## reaction Co(tmeda)Cl2(g) + 5/3 Al(N(CH3)2)3(g) → CoAl(s) + 2/3 AlCl3(g) + 5 CH3NCH2(g) + 3/2 C2H4(g) + 2 HCN(g) + 9/2 H2(g) + CH4(g), tmeda: tetramethylethylenediamine
ωB97M(2) with measured sublimation enthalpies and rev-vdW-DF2's formation energy of the solid results
remark: the same calculation in ωB97M-V missed its lab check
heat of reaction at 298 K (ΔH): 8.42 eV

## diamond-cubic Ge (Fd-3m), C on Ge's site next to C on Ge's site, net spin 0 μB at charge 0 and 1 μB at charge -1
DFT-HSE06 results
remark: a lower electronic state was found; the pair isn't bound at some charges; from an extrapolated curve; such values missed their lab check
Franck–Condon relaxation energy in charge state -1 after a vertical transition from charge state 0: 0.90 eV

## clean Ta(110) single-crystal surface, ordered monolayer of the phosphonic acid C18H39O3P (R-PO(OH)2 → RPO3* + H2, R = octadecyl)
rev-vdW-DF2 results
remark: this kind of calculation missed its lab check
grafting density σ with minimum energy per molecule (σ = 3.72, 4.35 or 5.21): 3.72 molecules/nm²

## a-HfO2 on monolayer WS2, Hf atom (bonded to 5 O at 1.99 to 2.18 Å and 1 Hf at 3.56 Å; 2.0 Å from the defect's centre; 5.1 Å into the amorphous HfO2 from the interface) at an O vacancy (charge +1; spin moment 1 μB; 3.2 Å into the amorphous HfO2 from the interface) in a stack
HSE06 ΔSCF on HSE06+D3(BJ) geometries results
remark: atoms' shifts narrowly missed their lab check; one small model of the interface; the mean of any spin-split line; the frozen core made Hf's shifts 21% too large in test molecules
Hf 4f core-level shift relative to the same atom in the defect-free structure: 0.18 eV

## Ni2Al3 (P-3m1), F trapped at a vacancy of Al, the lowest of the inequivalent Al sites, F next to 2 Al, one Ni atom moved from its own site to a site of Al, including the vacancy's formation, F taken from HF with release of H2, removed Al referred to the pure element
r2SCAN+rVV10 on rescaled r2SCAN geometries results
remark: not checked against measurements
solution energy without ZPE correction: 2.65 eV
energy of solution corrected for zero-point vibrations using r2SCAN frequencies: 2.59 eV

## gallium zinc oxide (amorphous, 1 Ga per 2 Zn), Zn atom (neighbours O at 1.93, 2.06, 2.09 and 2.14 Å; nearest metal Zn at 2.76 Å; 2.09 Å from the defect) at an O vacancy holding one H (charge 0; as H on metal; the missing O was bonded to 2 Ga and 1 Zn; nearest metals Ga at 1.7 Å, Ga at 2.0 Å, Zn at 2.1 Å, Zn at 2.5 Å and Zn at 3.4 Å)
DFT-r2SCAN results
remark: not checked against measurements; a learned potential made the glass; the isotropic part lacks core polarization; this form is never the stable one in HSE06
⁶⁷Zn Fermi contact coupling constant: 104 MHz
principal ⁶⁷Zn HFCC (smallest in magnitude): 95.0 MHz
principal ⁶⁷Zn hyperfine coupling constant of intermediate magnitude: 99.0 MHz
largest-magnitude principal value of the ⁶⁷Zn hyperfine tensor: 118 MHz

## gaseous Mo(EtCp), name: (ethylcyclopentadienyl)molybdenum
B2GP-PLYP-D3(BJ)//ωB97X-D3(BJ) results
remark: this method's mean absolute error is over its lab check's limit
EA_ad: 0.95 eV

## tetragonal GeO2, Cd-for-Ge substitution, net magnetization 2 μB (q = 0), 1 μB (q = -1)
DFT-r2SCAN results
remark: such values missed their lab check
effective harmonic phonon energy of the q = 0 potential energy curve in the 0/-1 configuration coordinate diagram: 58 meV
Franck–Condon relaxation energy in charge state -1 after a vertical transition from charge state 0: 0.64 eV
SHR in charge state -1, from the geometry of charge state 0: 8.5
effective harmonic phonon energy of the q = -1 potential energy curve in the 0/-1 configuration coordinate diagram: 63 meV
spectral width of the emission at T = 0 K (e⁻ capture, initial q = 0): 0.53 eV

## WF6 on a-Si3N4 with 4.3 F and 4.3 NH per nm², undissociated, 0.86 molecules/nm²
r2SCAN+rVV10 results
remark: one small patch, and a learned potential made the glass; the surface is metastable, as it has a lower form; at best metastable, as a reacted form is lower in r2SCAN+rVV10
shortest adsorbate–surface W–N distance: 2.28 Å
closest H···F hydrogen-bonding contact, surface N-H as donor: 2.19 Å
largest Δd(W-F) on adsorption: 0.064 Å

## BN (F-43m), C on N's site next to a vacancy of N, charge +1, spin 1/2, about Cs symmetry, nucleus: N with 4 B at 1.56 to 1.57 Å, 6.64 Å from the atom with the most spin
DD-PBE0 on HSE06 geometries results
¹⁴N isotropic hyperfine coupling constant: 1.93 MHz
¹⁴N anisotropic hyperfine constant b (A∥ = a + 2b): 0.32 MHz
CQ(¹⁴N): -0.07 MHz
net spin within the atom's Voronoi cell: 0.005 electrons

## alpha-quartz SiO2 (P3_221), pair made of interstitial O and a Zr-for-Si substitution, charge +1, spin 1/2, about C1 symmetry, nucleus: Si with 4 O at 1.60 to 1.62 Å, 3.61 Å from the atom with the most spin
DD-PBE0 on HSE06 geometries results
net spin within the atom's Voronoi cell: 0.000 electrons

## TS1 for Si–O bond cleavage in Si(OSiH3)(OH)2-OSiH3 (SiO2 cluster model) by aqueous HF2⁻, 6 further explicit waters, etchant at 1 mol/L, associative path; at this point: Si-F forms
ωB97M-V/SMD//B3LYP-D4 results
WBI of the Si–O bond to the leaving group: 0.70
IAO atomic charge at the Si centre: 1.89 e
leaving-oxygen IAO charge: -1.01 e
Wiberg bond index (WBI) for the incipient Si–F bond: 0.26